Simulation summary

| compound | space group | system | method | remark | ΔH_f [eV/atom] |
|---|---|---|---|---|---|
| Cs2Mg2PSb | P4mm | - | DFT (PBEsol) | - | -0.60 |
| orthorhombic CuNCO | Cmcm, No. 63 | - | RPA@r²SCAN | - | 0.42 |
| orthorhombic TaNbB4 | Pmmm, No. 47 | 1 + 1 superlattice | r²SCAN+rVV10 | - | -0.73 |
| orthorhombic NaKAuAs | Ama2, No. 40 | - | DFT (PBEsol) | - | -0.44 |
| tetragonal V2MoRh | P4/mmm, No. 123 | - | MACE-MPA-0 (machine-learned potential) | - | -0.24 |
| rhombohedral Cd3ZnSTe3 | R3m, No. 160 | - | PET-OMAD-S (machine-learned potential) | - | -0.41 |
| MgAgP | P4/nmm | - | HSE06 hybrid DFT | doubtful: it includes the strain energy of another functional's geometry | -0.33 |
| hexagonal BaGa2Sn3 | P6/mmm, No. 191 | - | r2SCAN meta-GGA | - | -0.20 |